DFT results

formula & symmetry & system & functional & remark & surface energy [J/m2] \\
\hline
Ca2GdO3 & Immm & (013) surface plane & r2SCAN+rVV10 & - & 1.13 \\
InNi2Y2 & P4/mbm & (211) surface plane, without spin polarization & r2SCAN & - & 1.25 \\
Li2N2Sn & P-3m1 & (0001) surface plane & r2SCAN+rVV10 & - & 0.68 \\
ErGeNi & Pnma & (201) surface plane, without spin polarization & r2SCAN & - & 1.53 \\
pyrite-type CdSe2 & Pa-3 & (201) surface & r2SCAN+rVV10 & - & 0.56 \\
Cr5Si & P-3m1 & (01-12) surface plane & r2SCAN & - & 2.31 \\
Ta2NiSi2 & C2/m & (10-1) surface, no spin & r2SCAN & - & 2.65 \\
FeCoSi & Pnma & (201) surface & r2SCAN & perhaps lowered by a distortion & 1.89 \\
Li2PbO3 & C2/c & (001) surface & r2SCAN & - & 0.61 \\
CuO8TbW2 & P-1 & (11-2) surface plane & r2SCAN & perhaps lowered by a distortion & 0.69 \\
Cr2V3 & I4/mmm & (110) surface plane & r2SCAN & - & 2.56 \\
Be32BrSe31 & P-43m & (110) surface plane & r2SCAN & - & 0.52 \\
ordered GeSe0.75S0.25 & Pmn2_1 & (310) surface plane & r2SCAN & - & 0.17 \\
BN2Ti4 & C2/m & (101) surface plane & r2SCAN & - & 1.96 \\
Tl2ErCl5 & Pnma & (210) surface & r2SCAN+rVV10 & - & 0.30 \\
ordered ZnTe0.5S0.5 & Cm & (40-1) surface plane & r2SCAN+rVV10 & may be polar & 0.58 \\
Cr8LaO48Te8Y7 & P-1 & (-1101) surface plane & r2SCAN+U & may be polar & 1.32 \\
Dy3Sb2Te & Immm & (105) surface & r2SCAN+rVV10 & - & 0.87 \\
LaSc7In8Se16 & C2/m & (001) surface & r2SCAN & may be polar & 0.27 \\
Co5Fe2Si & Pbam & (001) surface plane & r2SCAN & - & 2.48 \\
Co5Ga2Sm2 & R-3m & (10-11) surface plane & r2SCAN & - & 1.54 \\
BaLi2Te2 & I4/mmm & (102) surface plane & r2SCAN & - & 0.36 \\
CaAg2Te2 & Pnma & (011) surface & r2SCAN+rVV10 & - & 0.41 \\
CuPdTe4 & P2/m & (011) surface plane & r2SCAN & perhaps lowered by a distortion & 0.28 \\